{"compound": "Si(100)-(2×1), with one OH and one H on each dimer, and every OH on the same side of the row", "system": "Si atom (in SiH2; bonded to 2 H, and to 2 O of the surface) of the adsorbed product of the step O-H* + O-SiH2Cl* → (O)2SiH2* + HCl (earlier: SiH2Cl2 binds at O-H and loses Cl as HCl), coverage 0.85 per nm²", "method": "PBEsol ΔSCF on r²SCAN+rVV10 geometries", "remark": "not checked against measurements; the surface is metastable, as it has a lower form; the product may have lower forms", "Si 2p3/2 XPS chemical shift vs. Si bonded to 2 H and 2 Cl in SiH2Cl2 vapor [eV]": -2.48}